First-principles data

gas-phase conversion of SiH3N(CH3)2 to SiH3I via protonolysis by HI with release of HN(CH3)2 by CCSD(T)//ωB97X-D3(BJ) (remark: the same calculation in ωB97M-V missed its lab check on activation energies; its basis overbinds saddles with such heavy atoms, so the barrier is probably too low) => 298 K enthalpy of the transition structure for elementary step 2 of 2 on the singlet PES relative to infinitely separated reactants -19.8 kJ mol⁻¹
the gas-phase silylation Ir(EtCp)(cod) + SiH4 → Ir(SiH3)(cod) + EtCpH, EtCpH: 1-ethylcyclopentadiene, cod: 1,5-cyclooctadiene by r2SCAN-D4//ωB97X-D3(BJ) (remark: not checked against measurements) => 298 K enthalpy of the transition structure for elementary step 1 of 2 on the singlet PES relative to infinitely separated reactants 90.7 kJ mol⁻¹
the gas-phase ligand exchange RhCl3 + BH3 → RhHCl2 + BH2Cl by PBE0-D3(BJ)//ωB97X-D3(BJ) (remark: not checked against measurements; a ground state's spin is unsure; part of the path wasn't followed, so the barrier may be higher) => transition-state enthalpy at 298 K (relative to the separated reactants, triplet path) -87.7 kJ/mol
the gas-phase ligand exchange Mo(N(CH3)2)4 + BH3 → MoH(N(CH3)2)3 + BH2N(CH3)2 by PBE0-D3(BJ)//ωB97X-D3(BJ) (remark: not checked against measurements) => 298 K enthalpy of the transition structure for elementary step 2 of 2 on the singlet PES relative to infinitely separated reactants -94.8 kJ mol⁻¹
gas-phase formation of Ti(CH3)Cl3 and Al(CH3)2Cl from TiCl4 and Al(CH3)3 via ligand exchange by PBE0-D3(BJ)//ωB97X-D3(BJ) (remark: not checked against measurements) => 298 K enthalpy of the transition structure for elementary step 2 of 2 on the singlet PES relative to infinitely separated reactants -19.8 kJ mol⁻¹
gas-phase ligand exchange Pt(MeCp)(CH3)3 + Al(CH3)2Cl → Pt(MeCp)(CH3)2Cl + Al(CH3)3 by ωB97M-V//ωB97X-D3(BJ) (remark: not checked against measurements) => 298 K enthalpy of the transition structure for elementary step 1 of 2 on the singlet PES relative to infinitely separated reactants 55.5 kJ mol⁻¹
the gas-phase reaction SiCl3(CH2CH2CH3) + Si(NH2)4 → Si(NH2)3(NHSiCl2(CH2CH2CH3)) + HCl, second reactant: a molecular model of an amino group; surface modeled: silicon nitride by r2SCAN-D4//ωB97X-D3(BJ) (remark: not checked against measurements) => 298 K enthalpy of the transition structure for elementary step 1 of 2 on the singlet PES relative to infinitely separated reactants 23.4 kJ mol⁻¹
the gas-phase reaction Si(OCH3)3(CH2CH2CH3) + Si(NH2)4 → Si(NH2)(OCH3)2(CH2CH2CH3) + Si(NH2)3(OCH3), second reactant: a molecular model of an amino group; surface modeled: silicon nitride by r2SCAN-D4//ωB97X-D3(BJ) (remark: not checked against measurements; a lower saddle may exist) => 298 K enthalpy of the transition structure for elementary step 2 of 2 on the singlet PES relative to infinitely separated reactants 69.1 kJ mol⁻¹
gas-phase conversion of TaBr5 to Ta(NH2NH)Br4 via protonolysis by N2H4 with release of HBr by PW6B95-D3(BJ)//ωB97X-D3(BJ) (remark: the same calculation in ωB97M-V missed its lab check on activation energies) => 298 K enthalpy of the transition structure for elementary step 2 of 2 on the singlet PES relative to infinitely separated reactants -40.8 kJ mol⁻¹
gas-phase formation of RhH(CO)2 and AlH2(CH2CHCH2) from Rh(CH2CHCH2)(CO)2 and AlH3 via ligand exchange by CCSD(T)//ωB97X-D3(BJ) (remark: not checked against measurements; its basis overbinds saddles with such heavy atoms, so the barrier is probably too low) => 298 K enthalpy of the transition structure for elementary step 1 of 2 on the singlet PES relative to infinitely separated reactants -71.4 kJ mol⁻¹
gas-phase ligand exchange Nb((CH3)3CN)(N(CH3)2)3 + AlH3 → NbH((CH3)3CN)(N(CH3)2)2 + AlH2(N(CH3)2) by PBE0-D3(BJ)//ωB97X-D3(BJ) (remark: not checked against measurements) => 298 K enthalpy of the transition structure for elementary step 2 of 2 on the singlet PES relative to infinitely separated reactants -120.9 kJ mol⁻¹
the gas-phase ligand exchange WF6 + Al(N(CH3)2)3 → W(N(CH3)2)F5 + Al(N(CH3)2)2F by PW6B95-D3(BJ)//ωB97X-D3(BJ) (remark: not checked against measurements) => 298 K enthalpy of the transition structure for elementary step 2 of 2 on the singlet PES relative to infinitely separated reactants -104.9 kJ mol⁻¹